DFT results

## α-Al$_{2}$O$_{3}$, fluorine replacing oxygen neighboring chlorine replacing oxygen, charge -2, atom: Al with 1 F at 1.78 Å, 2 O at 1.94 to 2.07 Å, 1 Al at 2.31 Å and 1 Cl at 2.48 Å, part of the defect
r2SCAN results
remark: leaves out electrons in basins with no nucleus
net Bader charge on Al in the ground state: 2.11 e
defect-induced change in the Bader charge on aluminum: -0.40 e

## adsorbate-free Al(111), surface Al atom (bonded to 7 Al, and to O of the adsorbate; 0.2 Å above the adsorbate-free surface's top heavy atom; one of 2 alike) beside intact adsorbed CO2, surface coverage 0.91 nm⁻²
r²SCAN on r²SCAN+rVV10 geometries results
remark: at best metastable, as a reacted form is lower
net Bader charge of the aluminum atom in the ground state: 0.69 e
final-state partial charge on Al from Bader analysis, including the charge of the core hole: -0.55 e